DFT results

Mo2AlRh (P4/mmm) by RPA@r²SCAN -> formation energy -0.2 eV/atom
Pt4S5Se3 (Pm, #6) by vdW-DF-C09 (remark: doubtful: it includes the strain energy of another functional's geometry) -> formation energy -0.5 eV/atom
WHgN2 (P6_3/mmc, #194) by LAK (remark: doubtful: it includes the strain energy of another functional's geometry) -> formation energy 0.2 eV/atom
Nb5TaZr2Se12 (P1, #1) by vdW-DF-C09 (remark: doubtful: it includes the strain energy of another functional's geometry) -> formation energy -0.9 eV/atom